DFT results

- GaAl3AsSb3 (P3m1), -1% biaxial strain in the (10-10) plane: r2SCAN-L (remark: doubtful: the k-mesh, or the interpolation on it, may be too coarse) density of states within about 0.2 eV of the Fermi energy 0.025 states/eV per atom
- SnGe5SeTe5 (Cm): GGA-PBEsol formation energy -0.15 eV atom⁻¹
- Ti5Co2 (C2/c), -1% uniaxial strain along [010]: GGA-PBEsol (remark: doubtful: the average over energy may be far from the value at the Fermi level itself, and can even change the other way) density of states within about 0.4 eV of the Fermi energy 1.074 states/eV per atom
- ZrHfSi (I4/mmm): HSE06 hybrid DFT density of states within about 0.2 eV of the Fermi energy 0.531 states/eV per atom
- Sr2CaGa2P4 (P1), +1% uniaxial strain along [100]: r2SCAN meta-GGA hole conductivity effective mass (directional harmonic mean) 0.356 m₀
- NbSn2SSe5 (P3m1): r2SCAN+D3(BJ) (remark: doubtful: it includes the strain energy of another functional's geometry) formation energy -0.60 eV atom⁻¹
- PbZn3SSe3 (P3m1): GGA-PBEsol formation energy -0.54 eV atom⁻¹
- CoNi2In4 (R-3m): MACE-MPA-0 (machine-learned potential) formation energy 0.05 eV atom⁻¹